DFT results

crystal & space group & system & method & result \\
\hline
Sr2Ni4GeSi & P-3m1 & neutral Ni vacancy (next to 3 Ni and 3 Si), 32-atom cell & PBEsol & mean density of states in a window of roughly ±0.4 eV centred on E$_{F}$ 0.604 states/eV per atom \\
Ni3Cu4 & R3m & Ag substituting for Cu (site 1 of 4), 25% Ag & rev-vdW-DF2 & mean density of states in a window of roughly ±0.4 eV centred on E$_{F}$ 0.964 states/eV per atom; spin polarization near the Fermi level -25.06 %; net spin magnetization integrated over the cell 0.727 μ_B; maximum spin magnetic moment on a single atom 0.460 μ_B \\
Ag$_{2}$NiGaF$_{8}$ & No. 65 & - & PBEsol & lowest zone-center optical phonon frequency (negative if imaginary) 30.37 cm^-1 \\
OsHCl$_{6}$ & No. 12 & - & HSE06 & theoretical largest gap near E$_{F}$ 1.834 eV; theoretical E$_{LUMO}$ − E$_{HOMO}$ 1.834 eV; maximum spin magnetic moment on a single atom 1.778 μ_B \\
Sc$_{5}$S$_{6}$ & No. 12 & - & PBEsol & Θ$_{D}$ (elastic) 521.7 K \\
NbW$_{3}$Mo$_{6}$(010) surface & No. 11 & film thickness 8.9 Å & r2SCAN & mean density of states in a window of roughly ±0.2 eV centred on E$_{F}$ 0.706 states/eV per atom \\
ZrTiSe2Te2 & P2/m & - & r²SCAN+SOC & mean density of states in a window of roughly ±0.2 eV centred on E$_{F}$ 0.237 states/eV per atom \\
K$_{2}$RbI$_{3}$ & P$\bar{3}$m1, no. 164 & neutral V$_\text{I}$ (next to 3 K and 3 Rb), 24 atoms per supercell, pure elements as reference & PET-OMat-S (machine-learned potential) & defect formation enthalpy ΔH$_{f}$ 3.4 eV \\